First-principles data

Crystal & System & Theory & Remark & Nuclear quadrupole coupling constant C_Q of ¹⁷O [MHz] & EFG asymmetry parameter η \\
\hline
InGaZnO$_{4}$ quenched into the amorphous state at 270 K ps⁻¹ & O atom (bonded to 2 Ga and 1 Zn; 2.36 Å from the defect) at interstitial H (charge +1; as a hydroxyl; nearest metals Ga at 2.3 Å, In at 2.5 Å, Ga at 2.5 Å, Zn at 2.6 Å and Ga at 2.7 Å) & r²SCAN & such values missed their lab check; a learned potential made the glass & 5.00 & 0.84 \\